Computed values

The neutral point defect Sn_Si (site 1 of 4) in ordered Sn₀.₁₂₅Si₀.₈₇₅ (No. 115) (Si-rich environment, 32 atoms per supercell) was studied in PET-OMAD-S (machine-learned potential), where its formation energy equals -0.09 eV.
Within DFT-PBE, the point defect Se_As in AlInAsSb (No. 160) (14.3% Se substitution) is found to have a lattice constant a of 3.937 Å, a lattice constant c of 21.46 Å, a mean distance from the doped site to its 6 nearest neighbours of 2.861 Å and a change in volume per atom of 0.496 %.
ordered SnS₁.₅Se₀.₅ (No. 46) was studied in PET-OMAD-S (machine-learned potential), where its volume equals 23.7 Å³/atom.
Within PBE+D3(BJ), a neutral O vacancy (next to 2 Si) in GeSiN2O (Cm) (30-atom cell, from the pure elements) (remark: doubtful: it includes the strain energy of another functional's geometry) is found to have a formation energy of 5.63 eV.
The neutral point defect V_Rb in ordered Cs₀.₅Rb₀.₅I (No. 166) (relative to the pure elements, supercell of 28 atoms) was studied in DFT-PBE, where its formation energy equals 4.20 eV.
Al₄Cd₂Se₃S₅ (No. 8) was studied in DFT (LDA), where its mean distance from S to its 4 nearest neighbours equals 2.439 Å and its mean distance from Se to its 4 nearest neighbours equals 2.527 Å.
Within DFT-PBE, the point defect W_Ti in CrTi₂N₃ (No. 164) (25% W substitution) is found to have a density of states within about 0.4 eV of the Fermi level of 0.463 states/eV per atom, a spin polarisation near the Fermi level of -3.77 %, a net spin moment of the cell of 4.394 μB and a largest spin moment on one atom of 2.386 μB.
Within DFT-PBE, a (010) slab of NiPdGeSi (No. 31) (film 11.5 angstroms in thickness) is found to have a mean distance to the nearest neighbour of 2.385 Å, a distance between the film's outermost nuclei of 10.63 Å and a shortest distance between two atoms of 2.295 Å.
Within DFT-PBEsol, the neutral point defect V_Ti (next to 3 Hf and 9 Ti) in Ti₂Hf (No. 164) (periodic cell with 24 atoms) is found to have a mean outward shift of the defect site's first shell of neighbours of -0.039 Å and a largest shift of a host atom of 0.116 Å.
A (010) slab of ordered Ta₀.₅Nb₀.₅Sb (No. 44) (film 11.1 angstroms in thickness) was studied in DFT-PBEsol, where its work function equals 4.55 eV.
A (100) slab of AlYSi (No. 63) (film 4.0 angstroms in thickness) was studied in DFT-r2SCAN (remark: doubtful: it includes the strain energy of another functional's geometry), where its surface energy equals 1.33 J/m2.
The neutral point defect V_Zr in ordered Hf₀.₅Zr₀.₅N (No. 123) (periodic cell with 32 atoms) was studied in DFT-PBE (remark: doubtful), where its density of states within about 0.4 eV of the Fermi level equals 0.312 states/eV per atom.
The neutral point defect V_C (site 2 of 2) in Hf₂Ti₃C₂N₃ (No. 160) (periodic cell with 40 atoms) was studied in DFT-PBEsol, where its density of states within about 0.4 eV of the Fermi level equals 0.314 states/eV per atom.
Within rSCAN, Mg₂Ge₂C₂SeS (No. 42) is found to have an energy of mixing from MgGeCS and MgGeCSe in the Pmm2 structure of 3.260 meV/atom.
Within SevenNet-l3i5 (machine-learned potential), the neutral point defect V_Si (next to 2 Si and 2 Sn) in SnGeSi₄ (No. 44) (relative to the pure elements, supercell of 30 atoms) is found to have a formation energy of 1.01 eV.
The (010) surface of Ta2O5 (Pmmn) (13.1 Å film) was studied in DFT-PBEsol (remark: doubtful: it includes the strain energy of another functional's geometry), where its surface energy equals 0.88 J/m2.